| Compound | Symmetry | System | Method | Remark | Result |
|---|---|---|---|---|---|
| GeSb$_2$Te$_4$ | R3m | +3% (0001) biaxial strain | HSE06 | doubtful: the step to a band edge, which was taken from another method's bands, may not hold here | calculated band gap 0.35 eV |
| Ir$_2$Ni$_6$GeSi$_7$ | Pm | +1% (001) biaxial strain | SevenNet-l3i5 (machine-learned potential) | - | energy relative to the unstrained cell 1.561 meV/atom; mean in-plane stress, positive in tension 1.892 GPa |